Relaxed structures from a DFT study of Sn on Ga's site near the interface of amorphous HfO2 on amorphous InGaZnO4

They can include metastable forms and reference structures, such as a clean host or a free molecule. Learned potentials proposed many of the starting structures, and made any amorphous part.

A periodic cell (Ga39Hf80In40O320SnZn40, charge +1), relaxed in HSE06:
520
Lattice="11 11 0 -11 11 0 0 0 26.3517" pbc="T T T"
O -4.946 8.42 0.115
O 6.056 8.423 0.105
O -3.104 12.073 0.059
O 7.901 12.075 0.062
In -9.283 9.328 0.244
In 1.717 9.327 0.24
O 4.365 5.733 0.424
O 4.362 16.733 0.432
O -5.811 11.095 0.479
O 5.187 11.101 0.481
Ga 0.862 4.333 0.714
O -7.571 8.288 0.663
O 3.431 8.29 0.658
Ga 0.864 15.333 0.72
In -1.425 2.123 0.911
O -0.609 5.609 0.87
In -1.434 13.134 0.904
O -0.605 16.612 0.882
Zn -5.775 13.032 1.004
Zn 5.226 13.037 1.009
O 0.191 7.974 1.123
O 0.195 18.977 1.124
O -3.33 9.792 1.515
O 7.67 9.791 1.512
Zn -4.037 7.476 1.585
Zn 6.974 7.487 1.574
O -3.816 5.413 1.678
O -3.812 16.422 1.669
In -6.16 9.566 1.81
In 4.843 9.569 1.807
In -1.298 9.53 1.864
O -10.26 10.297 1.86
O 0.742 10.296 1.857
In -9.113 12.035 1.915
In 1.887 12.038 1.911
In -1.297 20.53 1.87
O 0.759 2.835 1.985
O 1.84 5.367 1.975
O 0.754 13.835 1.986
O 1.842 16.362 1.987
Zn -3.732 11.6 2.058
Zn 7.268 11.6 2.06
Ga -1.998 5.504 2.204
In 3.627 6.614 2.179
O -7.357 13.15 2.208
O 3.642 13.153 2.21
Ga -2 16.512 2.216
In 3.628 17.609 2.191
O -2.231 7.439 2.31
O -2.226 18.446 2.314
O -4.401 13.42 2.381
O 6.597 13.416 2.39
Ga 0.644 6.764 2.46
Ga 0.647 17.765 2.46
O -1.761 3.667 2.625
O -1.765 14.673 2.629
O -1.753 11.894 2.668
O 9.247 11.886 2.678
O -5.657 7.747 2.778
O 5.349 7.747 2.762
O -7.796 10.44 2.821
O 3.209 10.441 2.823
Zn 2.948 3.786 2.887
Zn 2.955 14.784 2.908
Zn -4.811 15.224 2.883
Zn 6.19 15.219 2.909
O 1.981 7.823 3.108
O 1.983 18.823 3.112
O -5.145 10.84 3.392
O 5.86 10.835 3.398
O 4.505 4.9 3.457
O 4.504 15.901 3.476
O -0.542 5.923 3.625
Ga -9.365 9.612 3.571
Ga 1.639 9.614 3.561
O -0.536 16.929 3.632
Zn -6.762 11.926 3.708
Zn 4.248 11.931 3.704
In 0.102 3.846 3.786
Zn -2.856 13.458 3.831
Zn 8.156 13.451 3.836
In 0.101 14.851 3.784
O -0.722 9.289 3.925
O -0.71 20.285 3.928
O -9.782 11.594 4.105
O 1.22 11.599 4.091
O -3.362 5.979 4.543
In -1.913 7.591 4.504
O -3.339 16.972 4.524
In -1.893 18.589 4.517
O 1.992 4.014 4.575
In -0.815 11.373 4.578
In 10.19 11.358 4.597
O 1.988 15.003 4.592
In -5.23 7.165 4.739
In 5.79 7.163 4.714
Ga -4.168 10.365 4.844
Ga 6.84 10.361 4.849
O 3.683 6.842 4.947
O -3.741 8.631 4.986
O 7.27 8.627 4.986
O 3.666 17.831 4.968
O -4.214 14.255 5.054
O 6.792 14.254 5.051
O -0.792 2.628 5.183
O -2.831 11.65 5.235
O -0.786 13.642 5.19
O 8.179 11.639 5.252
O -8.948 9.423 5.431
O 2.04 9.414 5.426
O -7.26 12.679 5.405
O 3.749 12.694 5.399
In 3.637 4.84 5.525
In 3.617 15.833 5.56
Ga -3.756 4.804 5.901
Ga -3.74 15.806 5.89
Ga -8.012 8.018 6.143
Ga 3.001 8.017 6.132
In -8.985 11.599 6.09
In 2.013 11.623 6.068
Zn -5.57 13.148 6.064
Zn 5.443 13.144 6.066
O -5.381 5.596 6.318
O -5.029 11.071 6.331
O 5.979 11.074 6.333
O -5.36 16.615 6.295
O -1.089 7.488 6.444
O -0.048 10.748 6.474
O -1.095 18.49 6.465
O -0.052 21.727 6.505
O -6.266 8.467 6.735
O 4.738 8.477 6.733
Zn 0.377 8.79 6.696
Zn 0.369 19.782 6.766
Ga -0.365 3.023 6.929
Ga -0.363 14.049 6.936
Ga -3.273 11.967 7.074
Ga 7.736 11.959 7.09
O 0.07 4.74 7.398
O -2.68 4.882 7.401
O 1.814 7.414 7.381
O 0.058 15.757 7.449
O -2.686 15.897 7.407
O 1.806 18.427 7.4
O 3.301 4.484 7.54
Ga -1.238 6.063 7.545
Ga -6.139 10.14 7.472
Ga 4.863 10.148 7.467
O 0.996 1.902 7.598
O 0.999 12.914 7.596
O 3.274 15.494 7.584
Ga -1.249 17.087 7.593
Zn -5.471 6.955 7.729
Zn 5.58 6.975 7.7
O -7.881 10.697 7.713
O 3.122 10.719 7.677
O -4.537 13.229 7.712
O -1.813 13.166 7.75
O 6.474 13.227 7.717
O -1.807 2.155 7.766
Zn 1.745 5.58 8.04
O -2.56 10.591 8.071
O 8.431 10.591 8.11
Zn 1.732 16.608 8.107
In -0.621 11.384 8.401
In 10.38 11.37 8.438
O -3.843 7.286 8.699
O 7.182 7.297 8.709
O 0.576 9.531 8.79
In -3.199 3.443 8.929
In -3.199 14.444 8.918
O 0.573 20.528 8.856
O -5.272 10.395 9.046
O 5.709 10.405 9.053
Zn 2.072 13.248 9.128
Zn 2.022 2.239 9.158
Ga 4.214 4.504 9.219
O 4.53 6.407 9.22
Ga 2.348 9.994 9.212
O -0.768 6.63 9.297
In -3.464 9.196 9.251
In 7.522 9.204 9.302
Ga -8.642 9.981 9.266
Ga 4.201 15.529 9.262
O 4.492 17.426 9.271
O -0.777 17.668 9.341
Zn -5.505 12.377 9.443
Zn 5.51 12.375 9.462
O -7.074 13.669 9.546
O 3.957 13.675 9.56
O 3.603 8.878 9.949
Ga -0.143 8.296 9.953
O -7.383 8.895 10.031
O -4.905 15.465 9.99
O 6.111 15.482 9.999
O 2.403 5.38 10.073
O 2.379 16.389 10.127
Ga -0.134 19.328 10.082
O -8.853 11.458 10.288
O 2.177 11.454 10.26
O -3.837 12.959 10.285
O 7.168 12.959 10.305
Ga 3.197 7.093 10.441
O -0.93 11.913 10.357
O 10.085 11.903 10.399
In -4.686 6.592 10.546
In 6.333 6.574 10.541
O -1.978 3.948 10.609
O -1.723 8.996 10.568
O -2.027 14.964 10.619
Ga 3.135 18.126 10.556
O -1.764 20.015 10.622
Ga -1.375 5.673 10.774
Ga -1.395 16.686 10.79
O 1.343 2.749 10.936
O 1.384 13.733 10.93
O 1.378 7.877 10.961
O -4.503 8.783 11.096
O 6.403 8.758 11.104
Ga -6.092 9.834 11.111
Ga 4.842 9.823 11.075
O 1.364 18.893 11.077
O 5.032 11.63 11.339
O -5.968 11.663 11.301
In -2.679 11.69 11.356
In 8.329 11.676 11.383
Zn 0.645 11.774 11.488
Ga 1.699 4.403 11.602
O -2.824 6.424 11.6
Zn -10.362 11.604 11.556
In -7.625 12.835 11.569
In 3.402 12.845 11.574
Ga 1.687 15.39 11.646
O -2.841 17.434 11.624
Zn -4.255 14.358 11.688
Zn 6.776 14.364 11.703
O 4.533 6.711 11.844
O 0.02 5.243 11.894
O -6.46 6.736 11.876
O -0.027 16.186 11.91
O 3.485 14.915 12.146
O 3.465 3.914 12.155
In -1.132 3.237 12.471
In -2.467 8.44 12.487
O 0.323 10.091 12.525
In -1.207 14.277 12.506
In -2.439 19.451 12.569
O 0.267 20.948 12.565
O 4.01 9.336 12.72
O -6.748 9.423 12.8
Ga 4.441 5.217 12.895
Sn 1.184 8.404 12.909
O -3.099 13.164 12.899
O 7.941 13.181 12.898
Ga 4.452 16.224 12.888
O -2.816 10.507 12.998
O 8.059 10.511 13.018
Ga 1.032 19.327 12.961
O 6.176 15.535 13.146
O -0.217 1.567 13.19
O -0.234 12.619 13.176
O -4.836 15.527 13.15
O -0.575 7.518 13.339
O -8.357 12.025 13.324
O 2.674 12.054 13.343
Zn 5.426 8.223 13.396
O -0.634 18.485 13.358
O 2.073 6.675 13.463
Zn -5.483 8.252 13.519
O 1.991 17.708 13.451
O 1.151 3.917 13.593
O 1.174 14.931 13.596
Zn -3.253 5.792 13.71
Zn -3.281 16.823 13.73
O -3.766 7.633 13.824
O 7.15 7.651 13.804
Zn -0.802 10.808 13.896
O -1.598 4.622 13.973
Zn 10.288 10.732 13.966
O -1.636 15.64 14.009
Hf 0.23 5.7 14.141
Hf 0.223 16.735 14.135
Zn -7.73 10.328 14.151
Zn 3.373 10.392 14.182
Hf 1.433 2.119 14.473
Hf 1.43 13.134 14.474
Hf 7.426 11.986 14.63
O 4.267 5.529 14.728
Hf -3.596 12.004 14.655
O 4.251 16.533 14.711
O 1.841 19.866 14.737
O 1.877 8.857 14.783
O -5.349 13.267 15.093
O 5.656 13.282 15.088
Hf 3.029 7.134 15.339
O -6.287 8.213 15.341
O 4.707 8.257 15.282
Hf 2.977 18.155 15.269
O -2.054 10.92 15.397
O 8.966 10.904 15.385
Hf -5.327 15.244 15.416
Hf 5.661 15.258 15.41
O -10.333 11.327 15.511
O 0.657 11.323 15.497
O -3.65 5.194 15.649
O -4.919 10.839 15.724
O 6.08 10.85 15.705
O -2.577 13.388 15.723
O 8.441 13.372 15.718
O -3.665 16.223 15.683
O 1.642 5.671 15.825
O -8.125 13.627 15.85
O 1.643 16.681 15.828
O 0.103 2.801 15.939
O -0.8 6.018 15.898
O 2.87 13.636 15.855
O 0.09 13.806 15.931
O -0.797 17.029 15.918
O -7.662 10.748 16.058
O 3.355 10.765 16.068
Hf -1.826 4.279 16.201
Hf -1.815 15.295 16.209
Hf -6.488 12.268 16.541
Hf 4.528 12.294 16.544
Hf -0.996 1.17 16.576
Hf -1 12.175 16.574
Hf -9.686 9.749 16.721
Hf 1.289 9.767 16.743
Hf -5.159 9.047 16.791
Hf 5.845 9.053 16.763
O -3.489 8.047 16.946
O 7.517 8.068 16.932
O -0.198 8.268 17.133
O 2.4 18.872 17.137
O -0.193 19.273 17.137
O 2.398 7.872 17.154
O -5.622 15.289 17.341
O 5.396 15.302 17.345
Hf 0.582 6.413 17.448
Hf 1.758 3.358 17.485
Hf 1.764 14.369 17.489
Hf 0.599 17.426 17.452
O -0.127 4.351 17.652
O -0.121 15.349 17.657
O -0.5 10.62 17.803
O 10.489 10.617 17.81
O -5.905 7.424 17.928
O 5.08 7.413 17.865
O -2.697 4.638 17.957
O -5.152 12.48 18.045
O 5.856 12.484 18.047
O -2.698 15.631 17.965
Hf -1.961 8.76 18.146
Hf -1.955 19.767 18.141
Hf -4.257 6.126 18.182
Hf -4.253 17.12 18.158
O -1.668 1.984 18.298
O -1.664 12.978 18.301
O -7.533 13.288 18.263
O 3.479 13.302 18.265
O -8.742 10.276 18.356
O 2.258 10.282 18.357
O 2.092 5.163 18.545
O -5.899 9.936 18.521
O 5.116 9.924 18.51
O -3.037 10.409 18.55
O 7.966 10.416 18.556
O 2.1 16.162 18.555
O 1.028 1.997 18.667
O 1.04 12.996 18.662
Hf -7.458 8.514 19.026
Hf 3.549 8.518 19.021
O -2.873 7.203 19.222
Hf -5.783 14.22 19.16
Hf 5.224 14.226 19.167
O -2.877 18.198 19.203
Hf -1.172 3.768 19.305
O -0.415 6.159 19.319
Hf -1.169 14.768 19.309
O -0.414 17.148 19.322
Hf -1.318 11.405 19.649
Hf 9.681 11.412 19.645
O -5.164 5.303 19.715
O 1.67 7.79 19.696
Hf -8.444 11.85 19.692
Hf 2.565 11.859 19.694
O -5.165 16.303 19.695
O 1.665 18.782 19.69
Hf -4.687 11.262 19.751
Hf 6.32 11.259 19.751
O -1.008 9.026 19.957
O -1.015 20 19.965
O -4.163 13.512 20.177
O 6.842 13.516 20.182
Hf 1.376 5.785 20.372
O -6.444 12.281 20.373
O 4.562 12.283 20.371
Hf 1.373 16.779 20.377
O -2.37 4.77 20.529
O -2.365 15.769 20.535
O 4.27 7.603 20.649
O -8.002 9.932 20.618
O 3.01 9.936 20.612
O -10.467 11.181 20.614
O 0.539 11.187 20.616
O -1.283 2.195 20.747
O 0.412 4.052 20.722
O -6.742 7.605 20.666
O -1.284 13.189 20.75
O 0.417 15.043 20.723
O -6.826 14.836 20.795
O 4.176 14.835 20.801
Hf -1.745 6.666 20.927
O -2.891 11.171 20.916
O 8.112 11.175 20.919
Hf -1.746 17.674 20.915
Hf 0.8 9.14 21.041
Hf 0.797 20.134 21.041
O -5.008 9.927 21.442
O 5.995 9.928 21.437
O -8.726 13.013 21.387
O 2.279 13.012 21.39
Hf 4.668 5.728 21.594
Hf 4.665 16.729 21.605
O 0.158 7.038 21.743
Hf -3.479 14.559 21.747
O 0.157 18.035 21.744
Hf -3.475 3.563 21.753
Hf 0.384 2.246 21.876
O -3.07 7.829 21.874
Hf 0.387 13.24 21.874
O -3.077 18.83 21.865
O 2.545 5.941 21.977
O 2.541 16.935 21.985
O -4.494 5.223 22.291
Hf -6.813 9.232 22.256
Hf 4.192 9.236 22.254
Hf -6.875 13.338 22.326
Hf 4.13 13.34 22.329
O -4.493 16.223 22.282
Hf -3.097 9.781 22.39
Hf 7.908 9.78 22.387
O 2.086 8.695 22.597
O -0.921 9.565 22.569
O 2.081 19.692 22.6
O -0.922 20.561 22.57
O -6.96 11.233 22.846
O 4.046 11.234 22.846
O -2.058 5.62 22.851
O -4.839 13.437 22.89
O 6.166 13.439 22.894
O -2.055 16.631 22.853
O -5.912 7.395 23.092
O 5.088 7.396 23.084
O -2.272 2.886 23.236
O 4.144 4.292 23.211
O -2.281 13.892 23.235
O 4.145 15.292 23.217
Hf 1.536 6.971 23.445
Hf 1.533 17.969 23.448
O 0.603 0.824 23.453
O 0.407 3.397 23.528
O 0.607 11.822 23.454
O 0.403 14.394 23.527
Hf -3.756 6.734 23.567
Hf -3.752 17.734 23.561
O -2.488 11.121 24.011
O 8.514 11.118 24.014
O -3.754 8.776 24.111
O 7.252 8.775 24.107
Hf -1.31 4.42 24.337
O -7.745 13.118 24.3
O 3.255 13.117 24.302
Hf -1.311 15.42 24.334
Hf -0.601 10.421 24.371
Hf 10.402 10.417 24.372
O -7.03 9.275 24.5
O 3.972 9.277 24.498
O 0.095 6.027 24.579
O -4.878 11.323 24.586
O 6.124 11.324 24.589
Hf -3.673 12.993 24.568
Hf 7.334 12.992 24.569
O 0.094 17.026 24.585
O 2.956 6.352 24.691
O 2.954 17.352 24.696
O -5.111 5.863 24.895
O 0.622 8.637 24.889
Hf -6.874 11.245 24.873
Hf 4.128 11.246 24.874
O -5.11 16.862 24.885
O 0.622 19.635 24.892
Hf 1.2 2.064 25.001
Hf 1.199 13.067 25.001
Hf 3.985 4.365 25.174
O -2.5 6.372 25.242
Hf 3.983 15.367 25.18
O -2.502 17.368 25.247
Hf -6.423 7.434 25.317
Hf 4.58 7.434 25.31
O -2.788 3.63 25.555
O -2.783 14.624 25.562
Hf -0.839 7.28 25.848
Hf -3.719 10.031 25.786
Hf 7.286 10.031 25.782
O -5.456 14.095 25.753
O 5.542 14.097 25.758
O -0.194 0.797 25.922
O -0.279 3.329 25.933
O -1.693 9.25 25.882
O -0.197 11.802 25.921
O -0.277 14.337 25.932
Hf -0.839 18.278 25.853
O -1.692 20.248 25.882
O 2.242 3.699 25.997
O 2.242 14.697 26.002
O -8.618 11.38 26.123
O 2.381 11.379 26.122
Zn -4.183 4.8 26.238
Zn -4.172 15.81 26.229
